Calculated properties

Calculations on anatase TiO₂ with 1 Ti replaced by Sn in a supercell of 8 formula units ((101)-oriented film under 0% biaxial strain, space group P4̄2m, axes of the ideal anatase cell) with GGA-PBEsol (remark: the same calculation in PBEsol on the r2SCAN+rVV10 structure missed its lab check) yield a high-frequency dielectric constant along a of 6.38, an electronic dielectric constant ε∞ along b of 6.38 and an optical permittivity ε∞ along c of 5.94. Calculations on a single Ru adatom on the W(110) surface whose outermost layer is one-quarter Ti with RPBE (remark: the same calculation in r2SCAN+rVV10 missed its lab check on metal adatoms; the added element's arrangement is assumed) yield an adatom adsorption energy, E_ads = E(slab+atom) − E(slab) − E(atom) of -6.306 eV. With r2SCAN+rVV10, we obtain for the band of the symmetric C-H stretch of CH3 bonded to Si (3 modes per cell) at the reacting site after the step Si-H* + SiMe3(NMe2) → Si-SiMe3* + HNMe2 on H-saturated Si₀.₅Ge₀.₅(100)-(2×1) with one H per dimerized surface atom (cell area 1.2 nm²) (remark: not checked against measurements; this method's intensities are noisy on Si and Ge, and weak ones by twofold or more; one random arrangement of the alloy; the product may have lower forms) an infrared intensity I⊥ (per cell, field perpendicular to the surface plane) of 7.6 km/mol. With r2SCAN ΔSCF on r2SCAN+rVV10 geometries, we obtain for a Mo atom (in Cl3Mo; bonded to 3 Cl, and to 7 Al of the surface) of the adsorbed product of the step MoCl4* → MoCl3* + Cl* (earlier: MoCl5 dissociates at its bond to Cl) on bare Al(111) (coverage 0.91 per nm²) (remark: not checked against measurements; the product may have lower forms; less sure for a transition metal in a compound) a Mo 3d5/2 core-level shift vs. Mo bonded to 6 C in gaseous molybdenum hexacarbonyl (adsorbate-free surface work function added) of -3.43 eV, an initial-state part of the Mo 3d5/2 shift (relative to Mo bonded to 6 C in gaseous hexacarbonylmolybdenum, after adding the adsorbate-free surface's work function) of -0.36 eV and a final-state (screening) part of the Mo 3d5/2 shift (relative to Mo bonded to 6 C in gaseous hexacarbonylmolybdenum, after adding the adsorbate-free surface's work function) of -3.07 eV. Calculations on ZrN (Fm-3m) (in shear on (111) along [11-2], other stresses relaxed) with RPBE (remark: not checked against measurements; in r2SCAN an instability sets in before the peak) yield an engineering shear strain at peak shear stress of 42 %. With rev-vdW-DF2, we obtain for SiCl3CH3 adsorbed on Si-terminated TaSi2(10-12) a ΔZPVE on adsorption of 0.01 eV, a Bader charge on the adsorbate (net) of -0.05 e, a work function change upon adsorption at one adsorbate per 1.53 nm² of 0.03 eV and a harmonic ν_max of the adsorbate of 3033 cm⁻¹. With r²SCAN, we obtain for an O atom (bonded to 3 In and 1 Zn; 3.26 Å from the defect) at an O vacancy (charge +2; the missing O was bonded to 1 In, 1 Ga and 2 Zn; nearest metals Zn at 2.0 Å, Zn at 2.3 Å, In at 2.6 Å, Ga at 2.9 Å and Ga at 3.2 Å) in amorphous indium gallium zinc oxide with an atomic ratio of In:Ga:Zn = 5:1:3 (remark: not checked against measurements; a learned potential made the glass; includes a lasting rearrangement of the glass; without the cell's charged background, about 0.2 eV higher per unit of positive charge; with the core hole its sign may differ) an initial-state O 1s core-level binding energy shift relative to the O average in the defect-free film of -0.11 eV and an initial-state O 1s core-level binding energy shift relative to the same atom in the defect-free structure of 0.10 eV. Calculations on an O atom (bonded to 2 In and 3 Zn; to 2 In and 2 Zn without the defect; 3.80 Å from the defect) at an O vacancy (charge +2; the missing O was bonded to 1 In, 1 Ga and 2 Zn; nearest metals In at 2.3 Å, Zn at 2.4 Å, Zn at 2.5 Å, Ga at 2.8 Å and Zn at 3.4 Å) in a-InGaZnO₄ at a low density of 5.24 g/cm³ with LAK on r2SCAN geometries (remark: such values missed their lab check; a learned potential made the glass) yield an oxygen-17 quadrupolar coupling C_Q of -1.68 MHz. Calculations on the reaction O-H* + HfCl4 → O-HfCl3* + HCl (first ligand exchange) on hydroxylated bixbyite Y₂O₃(111) with 3.1 bridging OH/nm² (1.94 nm² surface cell) with RPBE//r2SCAN+rVV10 (remark: not checked against measurements; other bonds change too) yield an energy of the separated products relative to the separated reactants of -0.40 eV, an energy of the adsorbed products relative to the separated reactants, before desorption of -0.42 eV and an energy of desorption of the gaseous product of 0.01 eV. With scalar-relativistic CCSD(T), we obtain for a two-atom system of uncharged Cl and Ba in free space (zero of energy at infinitely separated atoms, lowest electronic state obtained) (remark: not checked against measurements) a pair interaction energy at an interatomic distance of 1.5 Å of 26.59 eV, a pair interaction energy at an interatomic distance of 1.6 Å of 17.48 eV, a pair interaction energy at an interatomic distance of 1.8 Å of 6.287 eV, a pair interaction energy at an interatomic distance of 2 Å of 0.454 eV and a pair interaction energy at an interatomic distance of 2.2 Å of -2.500 eV. Calculations on the gas-phase dissociative electron attachment e⁻ + IMe → C5H7N2⁻ (SMILES [CH2]n1[c-][n+](C)cc1) + H (parent molecule: 1,3-dimethylimidazol-2-ylidene) with CCSD(T)//ωB97X-D3(BJ) (remark: not checked against measurements) yield a reaction threshold energy from thermochemistry at 0 K of 3.69 eV. With r2SCAN+rVV10, we obtain for the band of the Si-H stretch of SiH bonded to three Si (one mode per cell) at the reacting site after the step SiH3CH3(g) → SiH2CH3* + H* (at neighbouring atoms of two dimers in one row (bare Si and bare Ge)) on Si(001)-2×1 surface without adsorbates (cell area 2.4 nm²) (remark: the product may have lower forms) an average length of the stretching bonds of 1.494 Å and a Cartesian force constant of the bonded pair projected onto the bond axis of 15.9 eV/Å². With RPBE, we obtain for a vacancy paired with a substitutional Si impurity (Vac_Cu–Si_Cu) in fcc Cu (ground-state configuration along the migration path) (remark: a rival form or path lies close; the same calculation in PBEsol missed its lab check) a lowest principal elastic dipole moment (positive sign: defect expands the lattice) of -3.9 eV, a median of the three elastic dipole tensor eigenvalues (positive when the crystal tends to expand) of -3.4 eV and a largest principal value of the elastic dipole tensor (positive for lattice expansion) of -2.6 eV. Calculations on the gas-phase reaction HF + cyclo[OSiH2OSiH2OSiH2] → HOSiH2OSiH2OSiH2F (second reactant: a molecular model of a siloxane ring of three Si; surface modeled: silica) with PBE0-D3(BJ)//ωB97X-D3(BJ) (remark: not checked against measurements) yield a H(products) − H(reactants) at 298 K of -55.7 kJ mol⁻¹. With HSE06 (relaxed in HSE06) + transition-state theory with r2SCAN prefactors, we obtain for a doubly H-occupied O vacancy in amorphous gallium zinc oxide (Ga/Zn = 2/1) (mean across sites) (remark: a learned potential made the glass; not checked against measurements) a log10 of the lowest-barrier hop rate per second, two H on metals → H₂, charge 0, 100 °C of -5.0, a log10 of the lowest-barrier hop rate per second, two H on metals → H₂, charge 0, 250 °C of 0.2 and a log10 of the lowest-barrier hop rate per second, two H on metals → H₂, charge 0, 400 °C of 3.1. With r2SCAN+rVV10, we obtain for orthorhombic HfO₂ (space group Pbca, antipolar) (0% biaxial strain relative to the polar phase's (101) plane, lowest-energy orientation for this phase) a volume/cation of 33.00 Å³ and an in-plane film stress, averaged over the two in-plane directions (tensile > 0) of 1.3 GPa.